Computed values

crystal; symmetry; theory; mass per unit volume [g/cm³]; energy above the lowest-energy combination of other phases [meV atom⁻¹]; cohesion energy [eV/atom]; experiment
CsBiSiS4; P21/c; r²SCAN+rVV10; 4.24; -30; 3.87; density = 4.225 g/cm³ (monoclinic, 153 K, from X-ray cell)